First-principles data

Task: estimate the DFT (LDA) result for a sheet of Al2Se5 (space group C2/m) (2 layers).
Answer: electron effective mass 0.25 m_0

Task: estimate the r2SCAN+rVV10+SOC result for InRbP (space group C2/m, no. 12).
Answer: electron effective mass 0.33 m_0